Computed values

Formula & Space group & Case & Functional & Remark & Result \\
\hline
o-HfO$_{2}$ & Pca2$_{1}$ & zirconium atom occupying a hafnium lattice site adjacent to a lanthanum atom occupying a hafnium lattice site (Zr$_{\mathrm{Hf}}$–La$_{\mathrm{Hf}}$), charge 0, spin 1/2, about C1 symmetry, nucleus: La with 8 O at 2.29 to 2.97 Å, part of the defect, 2.32 Å from the atom with the most spin & DD-PBE0 on HSE06 geometries & a lower, rearranged state exists; the electron may be partly the host's own & spin-up minus spin-down electron count in the atom's Voronoi cell 0.032 electrons \\
rutile TiO$_{2}$ & - & ruthenium atom occupying a titanium lattice site (Ru$_{\mathrm{Ti}}$), charge 0, spin 1, about D2h symmetry, nucleus: Ru with 6 O at 1.94 to 2.00 Å, part of the defect and with the most spin & DD-PBE0 on HSE06 geometries & transition-metal guests' couplings missed their lab check; the orbital term is left out, and may be large & one third of the trace of the ¹⁰¹Ru hyperfine tensor 69.7 MHz; axial HFC constant b for Ru-101 (A$_{parallel}$ = a + 2b) -17.3 MHz \\
Mg substitution for Ni at the (011) TB in MnP-type NiSi & - & one impurity atom per 0.66 nm² & GGA-PBEsol & not checked against measurements & energy change on moving the solute from a substitutional site in bulk NiSi to the most stable segregation site -0.79 eV \\
a 4-atom Sb cluster on hydroxylated α-Al2O3(0001), with 15.3 bridging OH per nm² & - & unreacted with the surface & HSE06+D3(BJ)//r2SCAN+rVV10 & the same calculation in r2SCAN+rVV10 missed its lab check; the flat form isn't level & E$_{upright}$/heaped − E$_{flat}$ -1.63 eV \\
ZnSnO$_{3}$ with an amorphous structure & - & reaction Zn-O + HCl → Zn-Cl + H-O of one molecule with one Zn-O bond, at one 1.93 Å bond picked as typical, with the attacked Zn bonded to 4 O, and the leaving O to 3 Zn and 1 Sn at angles of 110°, 119° and 126° to the bond, before the molecule comes & r2SCAN+rVV10 & a learned potential made the glass & atoms-in-molecules (AIM) charge on the Zn undergoing attack 1.32 e; Bader charge on the leaving O atom -1.26 e \\
cobalt interstitial in amorphous La$_{2}$Hf$_{2}$O$_{7}$ & - & total charge +2, sample mean over the set of cells & r2SCAN+rVV10 on r2SCAN geometries & not checked against measurements; a learned potential made the glass & E$_{m}$ for migration 10 Å away from the lowest-energy site 1.97 eV \\
(111) BaF$_{2}$ & - & reaction Ba* + TMEDA(g) → Ba(TMEDA)* (TMEDA = tetramethylethylenediamine) at a top Ba atom (originally bonded to 7 F), lateral cell area of 1.48 nm² & rev-vdW-DF2//r2SCAN+rVV10 & not checked against measurements & ligand-uptake reaction energy -0.81 eV \\
bare hexagonal La2O3(0001) & - & N atom (bonded to 2 C and Si, and to La of the surface) of intact adsorbed SiMe3(NMe2), coverage 0.83 per nm² & r2SCAN+rVV10 & - & N–C bond length 1.47 Å; N–Si bond length 1.78 Å; d(N–La_surf) 2.90 Å; height along the surface normal, measured from the adsorbate-free slab's topmost heavy atom 2.4 Å \\